DFT results

[r²SCAN+rVV10] 3R-NbS2 (R3m, no. 160): density ρ = 4.40 g/cm³, ΔE vs. competing phases = -3 meV atom⁻¹ [expt.: density = 4.54 g/cm³]
[DFT (r2SCAN)] double perovskite Ba2ZnWO6: density ρ = 7.67 g/cm³, ΔE vs. competing phases = -17 meV atom⁻¹, cohesive energy = 5.76 eV/atom
[r²SCAN+rVV10] MnO(OH) (Pmn21): density ρ = 4.40 g/cm³, cohesive energy = 4.62 eV/atom [expt.: MnO(OH) (monoclinic, P21/c): density = 4.3 g/cm³ (298 K)]
[r²SCAN+rVV10] Li3Al2 (R-3m, no. 166): density ρ = 1.54 g/cm³, ΔE vs. competing phases = -8 meV atom⁻¹, cohesive energy = 2.66 eV/atom, N(EF) = 0.19 per eV per atom
[DFT (r2SCAN)] Sc2CoIn (P4/mmm, no. 123): density ρ = 5.73 g/cm³, ΔE vs. competing phases = -9 meV atom⁻¹, cohesive energy = 4.26 eV/atom, N(EF) = 0.44 per eV per atom
[r²SCAN+rVV10] Hg2AsF3 (R-3m, no. 166): density ρ = 6.54 g/cm³, ΔE vs. competing phases = 134 meV atom⁻¹, cohesive energy = 2.60 eV/atom
[HSE06+D3] InAsTe2 (R-3m, no. 166): density ρ = 6.89 g/cm³
[DFT (r2SCAN)] SrNi2P2 (P4/mmm, no. 123): density ρ = 5.30 g/cm³, cohesive energy = 4.38 eV/atom, N(EF) = 0.753 per eV per atom
[r²SCAN+rVV10] ThGeS (I4/mmm, no. 139): density ρ = 8.37 g/cm³, ΔE vs. competing phases = -103 meV atom⁻¹, cohesive energy = 6.11 eV/atom, N(EF) = 0.22 per eV per atom [expt.: ThGeS (tetragonal, P4/nmm): density = 8.4 g/cm³ (powder, X-ray density)]
[r²SCAN+rVV10] LuAlO3 (Pnma): density ρ = 8.43 g/cm³, ΔE vs. competing phases = -8 meV atom⁻¹, cohesive energy = 7.06 eV/atom [expt.: density = 8.3 g/cm³ (perovskite, single crystal, Ce-activated)]
[r²SCAN+rVV10] RbZrS2F (P2_1/m, no. 11): density ρ = 3.54 g/cm³, ΔE vs. competing phases = -39 meV atom⁻¹, cohesive energy = 5.16 eV/atom
[r²SCAN+rVV10] Mg2AsI (P-3m1, no. 164): density ρ = 3.98 g/cm³, ΔE vs. competing phases = 19 meV atom⁻¹, cohesive energy = 2.96 eV/atom
[DFT (r2SCAN)] CdAlSbTe (Pca21): density ρ = 5.04 g/cm³, ΔE vs. competing phases = 12 meV atom⁻¹, cohesive energy = 2.78 eV/atom
[DFT (r2SCAN)] LiAlGe (F-43m, no. 216): density ρ = 3.33 g/cm³, ΔE vs. competing phases = -153 meV atom⁻¹, cohesive energy = 3.37 eV/atom
[r²SCAN+rVV10] Cs2K2CdP2 (R-3m, no. 166): density ρ = 3.09 g/cm³, ΔE vs. competing phases = 28 meV atom⁻¹, cohesive energy = 2.13 eV/atom
[DFT (r2SCAN)] RaBaI2F2 (P4mm, no. 99): density ρ = 5.97 g/cm³, ΔE vs. competing phases = 3 meV atom⁻¹, cohesive energy = 4.46 eV/atom